Formula & Symmetry & Case & Method & Remark & Result \\
\hline
B2SbAs & Cm & Cm order with 44% unlike pairs & r²SCAN & - & volume 16 Å³/atom \\
BaYCu$_2$Sn$_2$ & P-3m1, no. 164 & - & r²SCAN & - & volume 25 Å³/atom \\
ZrRh$_6$Al & P4/mmm, no. 123 & -2% biaxial strain in the (001) plane & r²SCAN & - & strain normal to the (001) plane 2.432 % \\
LiHfRhGe & F-43m, no. 216 & - & GGA-PBEsol & doubtful & hole mass (harmonic mean over directions) 0.620 m_e \\
SrCo$_3$ & R-3m, no. 166 & - & PBEsol+DMFT & - & largest lasting moment of a d shell in the paramagnet 0.884 μB; largest instantaneous moment of a d shell 1.610 μB; mass enhancement of the quasiparticles 2.791 \\
Cs$_2$PdF$_3$Br & Amm2, no. 38 & -0.75% biaxial strain in the (001) plane & HSE12s & - & calculated band gap 3.8 eV \\
Sn$_2$ZrPbO$_6$ & P4mm, no. 99 & - & SCAN & - & volume 14 Å³/atom \\
SrHg$_5$P$_4$ & P-3m1, no. 164 & - & r²SCAN & - & volume 24 Å³/atom \\